{"compound": "Na3NbS4", "space_group": "No. 43", "method": "DFT-HSE06", "calculated E_gap [eV]": 3.19}
{"compound": "BaTe2F10", "space_group": "No. 15", "method": "GW (G0W0@r2SCAN)", "calculated smallest direct band-gap energy E_g,dir [eV]": 8.67, "Z factor at the valence band edge": 0.82, "spectral weight of the quasiparticle peak at the CBM": 0.85, "calculated E_g^SOC [eV]": 8.45, "calculated lowest direct energy gap with spin–orbit effects [eV]": 8.57}
{"compound": "U2Mo3Si4", "space_group": "P21/c", "method": "DFT-r2SCAN", "local magnetic moment on U [μB]": 1.97}
{"compound": "RbNpSnTe3", "space_group": "No. 11", "method": "r2SCAN+rVV10", "mean Bader charge on rubidium atoms [e]": 0.80, "mean Bader charge on neptunium atoms [e]": 1.66, "mean Bader charge on tin atoms [e]": 0.49, "mean Bader charge on tellurium atoms [e]": -0.98}